Formula & Symmetry & Theory & Atomic volume [Å³ per atom] \\
\hline
orthorhombic Ni$_{2}$CuAgSn$_{2}$ & Amm2 & MACE-MPA-0 (machine-learned potential) & 17.9 \\